bixbyite In2O3 (Ia-3), Ni on In's site, S6-symmetric In site, charge +1, no free-carrier scattering, 1e20 defects/cm³ / PBEsol (partly with r2SCAN force constants) + T-matrix and Boltzmann transport (remark: the same calculation in r2SCAN missed its lab check on dopants that give free carriers; the defect's scattering is probably a little low; the change in the bonds probably reaches beyond the atoms calculated) / κ_ph at 300 K for a 20 nm phonon-boundary scattering length 3.38 W/m·K / κ_ph at 300 K for a 100 nm phonon-boundary scattering length 5.62 W/m·K / κ_ph at 300 K for a 1000 nm phonon-boundary scattering length 9.45 W/m·K
CoSi₂ (cobalt disilicide) (Fm-3m), freestanding 0.31 nm (111) film, 3-atomic-layer slab, Si-terminated on both sides, unrelaxed spacing of 0.77 Å to the subsurface Co layer / DFT-r2SCAN (remark: this method missed its lab check on elements' work functions) / work function 4.96 eV